Simulation summary

We ran PET-OMAD-S (machine-learned potential) on PdAuPb8 (C222) and found that its min. optical phonon freq. at Γ (imag. as negative) is 24.87 cm⁻¹.
When SiGe3S8 (C2, monoclinic) is calculated with SevenNet-l3i5 (machine-learned potential), the min. optical phonon freq. at Γ (imag. as negative) is 34.93 cm⁻¹.